Cs2NaSnSb2 (space group No. 72) | r2SCAN+rVV10 | mean Cs Bader volume: 43.5 Å³ | mean Na Bader volume: 10.9 Å³ | mean Sn Bader volume: 29.5 Å³ | mean Sb Bader volume: 54.3 Å³
NaLi2TlI4 (space group No. 121) | r2SCAN+rVV10 | mean Na Bader volume: 11.4 Å³ | mean Li Bader volume: 4.3 Å³ | mean Tl Bader volume: 38.2 Å³ | mean I Bader volume: 61.1 Å³
Fr2RbCmF6 (space group Fm-3m) | DFT-r2SCAN | mean Fr Bader volume: 43.8 Å³ | mean Rb Bader volume: 24.2 Å³ | ⟨V_Bader⟩(Cm): 17.4 Å³ | mean F Bader volume: 18.6 Å³
xenotime-type europium arsenate | DFT-r2SCAN | mean Eu Bader volume: 14.4 Å³ | mean As Bader volume: 7.7 Å³ | mean O Bader volume: 15.1 Å³
C9H12BrNO3S (space group P-1) | r2SCAN+rVV10 | mean C Bader volume: 8.7 Å³ | mean H Bader volume: 6.2 Å³ | mean O Bader volume: 16.8 Å³ | mean N Bader volume: 11.5 Å³ | mean S Bader volume: 5.6 Å³ | mean Br Bader volume: 34.0 Å³
V4SiC2S (space group No. 187) | DFT-r2SCAN | mean V Bader volume: 8.5 Å³ | mean Si Bader volume: 17.4 Å³ | mean C Bader volume: 10.9 Å³ | mean S Bader volume: 16.4 Å³
VS2F5 (space group No. 1) | r2SCAN+U+rVV10 | mean V Bader volume: 6.7 Å³ | mean S Bader volume: 22.4 Å³ | mean F Bader volume: 14.7 Å³
ScHf2Al3 (space group No. 74) | DFT-r2SCAN | mean Sc Bader volume: 12.4 Å³ | mean Hf Bader volume: 18.4 Å³ | mean Al Bader volume: 21.2 Å³
LaScCo4B4 (space group No. 123) | DFT-r2SCAN | mean La Bader volume: 20.4 Å³ | mean Sc Bader volume: 9.4 Å³ | mean Co Bader volume: 11.2 Å³ | mean B Bader volume: 10.4 Å³
C15H20N4 (space group No. 12) | r2SCAN+rVV10 | mean C Bader volume: 7.5 Å³ | mean H Bader volume: 6.0 Å³ | mean N Bader volume: 13.2 Å³
V8Al3 (space group C2/m) | DFT-r2SCAN | mean V Bader volume: 13.6 Å³ | mean Al Bader volume: 14.2 Å³
Sc3B5O12 (space group No. 53) | DFT-r2SCAN | mean Sc Bader volume: 8.4 Å³ | mean B Bader volume: 1.1 Å³ | mean O Bader volume: 11.5 Å³
SrAu2S4 (space group No. 88) | DFT-r2SCAN | mean Sr Bader volume: 18.4 Å³ | mean Au Bader volume: 20.6 Å³ | mean S Bader volume: 24.9 Å³
C6H6ONBr (space group No. 4) | r2SCAN+rVV10 | mean C Bader volume: 9.5 Å³ | mean H Bader volume: 5.4 Å³ | mean O Bader volume: 16.2 Å³ | mean N Bader volume: 15.3 Å³ | mean Br Bader volume: 33.6 Å³
ordered Cs0.625K0.375I (space group No. 166) | r2SCAN+rVV10 | mean Cs Bader volume: 41.7 Å³ | mean K Bader volume: 24.3 Å³ | mean I Bader volume: 64.2 Å³
K3U2ZrO9 (space group No. 156) | r2SCAN+U | mean K Bader volume: 17.7 Å³ | mean U Bader volume: 14.6 Å³ | mean Zr Bader volume: 10.2 Å³ | mean O Bader volume: 15.0 Å³
Ag4HfSe4 (space group No. 121) | r2SCAN+rVV10 | mean Ag Bader volume: 23.3 Å³ | mean Hf Bader volume: 14.7 Å³ | mean Se Bader volume: 30.2 Å³
RhZnGa4 (space group No. 140) | DFT-r2SCAN | mean Rh Bader volume: 18.2 Å³ | mean Zn Bader volume: 13.7 Å³ | mean Ga Bader volume: 16.3 Å³
AgCuVO4 (space group No. 62) | r2SCAN+U | mean Ag Bader volume: 17.0 Å³ | mean Cu Bader volume: 9.7 Å³ | mean V Bader volume: 7.1 Å³ | mean O Bader volume: 12.5 Å³
KNa3Cu2As2 (space group Pm) | DFT-r2SCAN | mean K Bader volume: 20.6 Å³ | mean Na Bader volume: 10.8 Å³ | mean Cu Bader volume: 22.9 Å³ | mean As Bader volume: 40.9 Å³
edgarbaileyite (Hg6Si2O7) | DFT-r2SCAN | mean Hg Bader volume: 24.6 Å³ | mean Si Bader volume: 2.8 Å³ | mean O Bader volume: 14.7 Å³
Cu6Zn5Ge (space group No. 10) | DFT-r2SCAN | mean Cu Bader volume: 12.5 Å³ | mean Zn Bader volume: 12.3 Å³ | mean Ge Bader volume: 15.6 Å³
C8H7Co2O6P (space group Cc) | r2SCAN+rVV10 | mean Co Bader volume: 9.2 Å³ | mean H Bader volume: 5.8 Å³ | mean C Bader volume: 10.1 Å³ | mean P Bader volume: 3.5 Å³ | mean O Bader volume: 13.9 Å³
TlCdAlF6 (space group No. 74) | DFT-r2SCAN | mean Tl Bader volume: 31.0 Å³ | mean Cd Bader volume: 14.2 Å³ | mean Al Bader volume: 3.0 Å³ | mean F Bader volume: 14.1 Å³